Calculated properties

| Crystal | Symmetry | System | Method | Result | experimental value |
|---|---|---|---|---|---|
| hafnium zirconium titanium nitride HfZr2Ti3N6 | Cm, monoclinic | S substitutional on N (next to 1 Hf, 3 Ti and 2 Zr), 4.17% S | DFT (r2SCAN) | unit-cell edge length a 13.74 Å; unit cell dimension b 3.147 Å; c 6.282 Å; average distance from the impurity site to the 6 nearest atoms 2.424 Å; volume change per atom 2.306 % | - |
| hafnium tantalum silicide HfTaSi | Amm2, orthorhombic | Y substitutional on Hf (next to 6 Si and 4 Ta), 12.5% Y | DFT (PBE) | unit-cell edge length a 4.485 Å; unit cell dimension b 3.540 Å; c 13.46 Å; average distance from the impurity site to the 10 nearest atoms 2.964 Å; volume change per atom 1.349 % | - |
| zirconium tantalum silicide ZrTa2Si6 | C222, orthorhombic | - | DFT (PBE) | unit-cell edge length a 4.884 Å; unit cell dimension b 8.397 Å; c 6.698 Å | - |
| BiSbTe3 | - | Se substitutional on Te (next to 2 Bi and 1 Sb) in a sheet, 1 in 12 | DFT (PBE) | unit-cell edge length a 4.349 Å; unit cell dimension b 7.541 Å; thickness between the outermost atoms 7.548 Å; average distance from the impurity site to the 3 nearest atoms 2.876 Å; relative variation of the area per atom -0.857 % | - |
| ordered Hg0.5Zn0.5Te | P3m1, trigonal | P substitutional on Te (site 6 of 6), 16.7% P | DFT (PBE) | unit-cell edge length a 4.351 Å; c 22.50 Å; average distance from the impurity site to the 4 nearest atoms 2.519 Å; volume change per atom -6.557 % | - |
| ordered Sn0.5Ge0.5S | Pmc21, orthorhombic | - | rev-vdW-DF2 | unit-cell edge length a 3.842 Å; unit cell dimension b 4.329 Å; c 10.90 Å; density ρ 4.682 g cm⁻³; mean NN distance 2.499 Å; average interlayer distance d 5.448 Å | - |
| dhcp potassium | - | - | DFT (PBE) | unit-cell edge length a 4.657 Å; c 15.35 Å; density ρ 0.901 g cm⁻³; mean NN distance 4.657 Å; minimum distance between any two atoms 4.657 Å | K (cubic, Im-3m): density = 862 kg/m³ (298 K) |
| Y2InN3 | I4/mmm | - | DFT (PBEsol) | unit-cell edge length a 3.404 Å; c 14.29 Å | - |